Q: What does ωB97M-V//ωB97X-D3(BJ) give for the gas-phase dissociation Ge(vinyl)⁻ → Ge⁻ + C2H3 (remark: not checked against measurements)?
A: The dissociation energy at 0 K is 2.83 eV.

Q: What does ωB97M-V//ωB97X-D3(BJ) give for the gas-phase dissociation B2Cl4⁺ → BCl2⁺ + BCl2 (parent molecule: diboron tetrachloride) (remark: not checked against measurements)?
A: The dissociation energy at 0 K is 1.69 eV.